Computed values

r2SCAN+rVV10 gives a surface Ti atom (bonded to 10 Ti, and to 2 C, 2 O and Mo of the adsorbate; 0.1 Å below the adsorbate-free surface's top heavy atom) beside reacted Mo(CO)6 (split into C4MoO4 (on Ti), C (on Ti), O (on Ti) and CO (on Ti)) on clean Ti(0001) surface (coverage 0.84 per nm²) (remark: other products may be lower) a lower end of the Ti–Ti bond-length range of 2.72 Å, a longest Ti–Ti bond of 3.78 Å, a minimum substrate–adsorbate bond length d(Ti–C) of 2.09 Å, a maximum bond length r_max(Ti–C_ads) of 2.15 Å, a minimum substrate–adsorbate bond length d(Ti–O) of 2.16 Å and a maximum bond length r_max(Ti–O_ads) of 2.20 Å.